DFT results

Formula & Symmetry & Case & Theory & Remark & Principal component of A(¹⁷O) with the smallest absolute value [MHz] & Principal component of A(¹⁷O) with the second-largest magnitude [MHz] & ¹⁷O A-tensor eigenvalue of largest magnitude [MHz] & Core contribution to the ¹⁷O Fermi contact term [MHz] \\
\hline
o-hafnium(IV) oxide & Pca2$_{1}$, No. 29 & Y$_{\mathrm{Hf}}$-Al$_{\mathrm{Hf}}$ complex, charge -1, spin 1/2, about C1 symmetry, nucleus: O with 1 Al at 1.99 Å, 2 Hf at 2.06 to 2.19 Å and 1 O at 2.28 Å, 2.28 Å from the atom with the most spin & HSE06 & this charge is never the stable one; the electron may be partly the host's own & -8.97 & -9.79 & -138 & 36.6 \\